First-principles data

## NbSi2 (space group P6222), K on Nb's site, rich limits set by the pure elements or spontaneous vacancies, ignoring other compounds
RPBE on r²SCAN geometries results
remark: not checked against measurements
defect formation energy of dissolved K, Nb-rich chemical potentials, bulk K reference: 7.17 eV
defect formation energy of dissolved K, Si-rich chemical potentials, bulk K reference: 5.59 eV

## tetragonal ditungsten nitride (W2N) (space group I41/amd, No. 141), Co(i)
r²SCAN results
remark: not checked against measurements; the host's order may not be its lowest; the ideal crystal is unstable in this method; a lower, disordered structure isn't counted
solution energy of Co relative to bulk Co: 3.64 eV

## HfN (space group Fm-3m), interstitial Sb
PBEsol on r²SCAN geometries results
remark: not checked against measurements; it pushes an atom of N off its site
solution energy of Sb relative to bulk Sb: 12.94 eV

## hexagonal titanium diboride (TiB2) (space group P6/mmm, No. 191), Zr(Ti)
r²SCAN results
remark: not checked against measurements; may not be converged with the cell's size
solution energy of Zr relative to bulk Zr and bulk Ti: 0.75 eV

## cubic ScAl (space group Pm-3m, No. 221), Li(Sc), chemical-potential range limited by precipitation of the pure elements or by vacancies forming spontaneously, without other compounds as competing phases
optB86b-vdW on r²SCAN geometries results
remark: not checked against measurements
defect formation energy of dissolved Li, Sc-rich chemical potentials, bulk Li reference: 0.49 eV
defect formation energy of dissolved Li, Al-rich chemical potentials, bulk Li reference: -0.47 eV

## Ge_i in amorphous Ti35Al15N50, starting positions at the largest voids, after relaxation, mean over sites
PBEsol on r²SCAN geometries results
remark: not checked against measurements; a learned potential made the glass
solution energy relative to bulk Ge: 1.20 eV

## tetragonal Ta4N5 (space group I4/m, No. 87), Sc(Ta)
optB86b-vdW on r²SCAN geometries results
remark: not checked against measurements
solution energy of Sc relative to bulk Sc and bulk Ta: -1.78 eV

## hexagonal pentatitanium trisilicide (Ti5Si3) (space group P63/mcm, No. 193), Ca(Si), chemical-potential range limited by precipitation of the pure elements or by vacancies forming spontaneously, without other compounds as competing phases
r²SCAN results
remark: not checked against measurements
defect formation energy of dissolved Ca, Ti-rich chemical potentials, bulk Ca reference: 4.09 eV
defect formation energy of dissolved Ca, Si-rich chemical potentials, bulk Ca reference: 6.26 eV

## trigonal diniobium nitride (Nb2N) (space group P-31m, No. 162), Rh(Nb), chemical-potential range limited by precipitation of the pure elements or by vacancies forming spontaneously, without other compounds as competing phases
r²SCAN results
remark: not checked against measurements
defect formation energy of dissolved Rh, Nb-rich chemical potentials, bulk Rh reference: 2.16 eV
defect formation energy of dissolved Rh, N-rich chemical potentials, bulk Rh reference: 0.58 eV

## orthorhombic titanium monosilicide (TiSi) (space group Pnma, No. 62), Mo(Si)
PBEsol on r²SCAN geometries results
remark: not checked against measurements
solution energy of Mo relative to bulk Mo and bulk Si: 3.03 eV

## hexagonal Ta5N6 (space group P63/mcm, No. 193), Os(Ta), most stable of the symmetry-inequivalent sites
r²SCAN results
remark: not checked against measurements; the ideal crystal is unstable in this method
solution energy of Os relative to bulk Os and bulk Ta: 3.57 eV

## cubic cobalt monosilicide (CoSi) (space group P213, No. 198), bromine trapped by the cobalt vacancy, Br coordination: 7 Si + 6 Co, incl. E_f of the Co vacancy, μ_Br from Br2(g), μ_Co from elemental Co
r²SCAN results
remark: not checked against measurements
solution energy without ZPE correction: 8.26 eV
zero-point-corrected energy of solution ΔE_sol: 8.28 eV

## trigonal divanadium nitride (V2N) (space group P-31m, No. 162), K(V)
RPBE on r²SCAN geometries results
remark: not checked against measurements
solution energy of K relative to bulk K and bulk V: 7.15 eV

## one extra W atom in amorphous SiC:H containing 42% H, charge state +2, EF at midgap, averaged over the lowest-energy site of each cell
r²SCAN results
remark: not checked against measurements; the glass is a bond-switching model
solution energy relative to bulk W: 5.79 eV
incorporation energy relative to an isolated W atom: -2.14 eV

## Ni_i in amorphous Ta2O5, charge state 0, averaged over the lowest-energy site in each cell
r²SCAN results
remark: not checked against measurements; a learned potential made the glass
solution energy relative to bulk Ni: 1.49 eV
incorporation energy relative to an isolated Ni atom: -3.10 eV

## VN (space group P-6m2), Os on N's site
PBEsol on r²SCAN geometries results
remark: not checked against measurements
Os impurity formation energy, referenced to bulk Os and N2: 11.36 eV

## tetragonal titanium trialuminide (TiAl3) (space group I4/mmm, No. 139), helium trapped by the titanium vacancy, He coordinated by 12 Al, vacancy formation energy included, He referenced to He gas and removed Ti to elemental Ti
RPBE on rescaled r²SCAN geometries results
remark: not checked against measurements
solution energy without ZPE correction: 3.40 eV
energy of dissolution (r2SCAN ZPVE included): 3.48 eV

## NbC (space group Fm-3m), Sc on Nb's site, rich limits set by the pure elements or spontaneous vacancies, ignoring other compounds
r²SCAN results
remark: not checked against measurements
defect formation energy of dissolved Sc, Nb-rich chemical potentials, bulk Sc reference: -2.25 eV
defect formation energy of dissolved Sc, C-rich chemical potentials, bulk Sc reference: -2.32 eV

## Mo_i in amorphous Y2Si2O7, charge state 0, averaged over the lowest-energy site in each cell
PBEsol on r²SCAN geometries results
remark: not checked against measurements; a learned potential made the glass
solution energy relative to bulk Mo: 4.35 eV
incorporation energy relative to an isolated Mo atom: -2.77 eV

## cubic ruthenium monosilicide (RuSi) (space group Pm-3m, No. 221), vanadium substitutional on Si, chemical-potential range limited by precipitation of the pure elements or by vacancies forming spontaneously, without other compounds as competing phases
optB86b-vdW on r²SCAN geometries results
remark: not checked against measurements; the lone guest isn't fully relaxed; a moment differs between the k-meshes
defect formation energy of dissolved V, Ru-rich chemical potentials, bulk V reference: -0.07 eV
defect formation energy of dissolved V, Si-rich chemical potentials, bulk V reference: 0.53 eV

## hexagonal palladium silicide (Pd2Si) (space group P-62m, No. 189), Bi(Pd), most favorable crystallographically distinct site, rich conditions limited only by the pure elements or spontaneous vacancies, no other intermetallics or compounds included
optB86b-vdW on r²SCAN geometries results
remark: not checked against measurements
defect formation energy of dissolved Bi, Pd-rich chemical potentials, bulk Bi reference: 2.37 eV
defect formation energy of dissolved Bi, Si-rich chemical potentials, bulk Bi reference: 1.36 eV

## trigonal ditantalum nitride (Ta2N) (space group P-31m, No. 162), Bi(N), most stable of the symmetry-inequivalent sites
RPBE on r²SCAN geometries results
remark: not checked against measurements
Bi impurity formation energy, referenced to bulk Bi and N2: 11.31 eV

## amorphous-phase Ta2O5, one Kr atom, lowest-energy site in one cell, centered 2.34 Å from the nearest atom of the pristine glass, shortest contact Kr–O 2.70 Å
r²SCAN+rVV10 results
remark: not checked against measurements; a learned potential made the glass
ΔE_sol (free gas → dissolved state, negative if exothermic): 1.12 eV
zero-point vibrational energy (ZPVE) correction to the solution energy: 0.02 eV

## NbN (space group P-6m2), Rh on Nb's site, rich limits set by the pure elements or spontaneous vacancies, ignoring other compounds
RPBE on r²SCAN geometries results
remark: not checked against measurements
defect formation energy of dissolved Rh, Nb-rich chemical potentials, bulk Rh reference: 3.48 eV
defect formation energy of dissolved Rh, N-rich chemical potentials, bulk Rh reference: 1.57 eV

## orthorhombic dinickel silicide (Ni2Si) (space group Pnma, No. 62), Ru(Si)
optB86b-vdW on r²SCAN geometries results
remark: not checked against measurements
solution energy of Ru relative to bulk Ru and bulk Si: 2.99 eV

## amorphous-phase Sc2O3, one Kr atom, lowest-energy site in one cell, centered 0.6 Å from the nearest atom of the pristine glass, shortest contact Kr–Sc 2.86 Å
PBE0-D3(BJ) on r²SCAN+rVV10 geometries results
remark: not checked against measurements; a learned potential made the glass; bonds of the glass change
ΔE_sol (free gas → dissolved state, negative if exothermic): 1.20 eV

## hexagonal hafnium diboride (HfB2) (space group P6/mmm, No. 191), Os(Hf)
RPBE on r²SCAN geometries results
remark: not checked against measurements; may not be converged with the cell's size
solution energy of Os relative to bulk Os and bulk Hf: 5.08 eV

## B_i in amorphous Ta36Si14N50, starting positions at the largest voids, after relaxation, mean over sites
RPBE on r²SCAN geometries results
remark: not checked against measurements; a learned potential made the glass; the glass settled further at some sites; an estimate, as the glass settled further at some sites
solution energy relative to bulk B: 0.10 eV

## an extra Rh atom in amorphous Ta2O5, charge -1, Fermi level at mid-gap, mean over cells' lowest sites
PBEsol on r²SCAN geometries results
remark: not checked against measurements; a learned potential made the glass
solution energy relative to bulk Rh: 3.08 eV
incorporation energy relative to an isolated Rh atom: -3.59 eV

## Co_i in amorphous Hf2Si2O5N2, charge state -1, EF at midgap, averaged over the lowest-energy site of each cell
DD-PBE0 on r²SCAN geometries results
remark: not checked against measurements; a learned potential made the glass
incorporation energy relative to an isolated Co atom: -0.32 eV

## In_i in amorphous MoN, starting positions at the largest voids, after relaxation, mean over sites
RPBE on r²SCAN geometries results
remark: not checked against measurements; a learned potential made the glass
solution energy relative to bulk In: 1.68 eV

## Mo_i in amorphous Sc2O3, charge state +2, EF at midgap, averaged over the lowest-energy site of each cell
HSE06 on r²SCAN geometries results
remark: not checked against measurements; a learned potential made the glass; charge or spin leaves the guest in some cells
incorporation energy relative to an isolated Mo atom: -4.43 eV